Computed values

defect in Si with 1 extra As and 3 extra Si (q = +2, structure 170059) / DFT-r2SCAN / energy from the start: -0.32 eV
BP doped to 10^17.15 cm⁻³ with zinc, grown at 1100 °C in 10^−1 bar of hydrogen with the anion chemical potential a fraction 0 of the way from the anion-poor to the anion-rich limit, and subsequently annealed at 700 °C / VASP (PBEsol) / log10 of the holes per cm³: 16.75 / acceptor level: 0.148 eV / supersaturation: 0.882 eV
InP: InP with 3 P removed, in charge state +1, structure 1de7a9 / our DFT code (PBEsol) / energy from the start: -0.34 eV
Br–Si–O–Si(O)–H dimers / Quantum ESPRESSO (PBE, equivalent core) / O 1s shift: -0.46 eV / Si 2p shift of the left atom: 1.61 eV
Ba1 Li1 O4 P1 (#173), (11-20) slab / DFT-r2SCAN / surface energy: 0.80 J/m²
Ca3 Si4 (#71), (010) slab / DFT-r2SCAN / surface energy: 0.58 J/m²
Cl|Si2|H at +2% strain with 20×10¹² electrons per cm² / VASP (PBE, rigid bands) / Stark shift of the gap: 21 meV
Ac1 I1 Mg1 (#164) / vdW-DF-cx / largest atomic moment: 0.13 μB / magnetisation: 0.05 T / size of the spin polarisation at Fermi level: 6 % / lead of parallel spins over the best other order: 11.9 meV per magnetic atom